Computed values

Within rev-vdW-DF2//r2SCAN+rVV10, the reaction Hf(NMe2)4 → C8H23HfN4* + H* (by C-H scission; Hf(NMe2)4 = tetrakis(dimethylamido)hafnium) at a full inhibitor layer of (dimethylamino)trimethylsilane (bound by SiMe3(NMe2) → SiC5H14N* + ½ H2; 1.9 per nm²), less one molecule per cell, on clean ruthenium (0001) surface (supercell area of 1.57 nm²) (remark: not checked against measurements; the inhibitors move aside, over an unknown barrier) is found to have a final-state energy with products adsorbed, relative to reactants at infinite separation of -2.80 eV.

Within rev-vdW-DF2//r2SCAN+rVV10, the removal of one surface atom as SiBr2(g) on Si(110), with one H on each top Si atom, after replacing 2.4 H per nm² by Br (1.25 nm² cell) (remark: not checked against measurements; an upper bound) is found to have an energy required for removal at the least strongly held site found, any ligands being taken from the surface of 4.98 eV.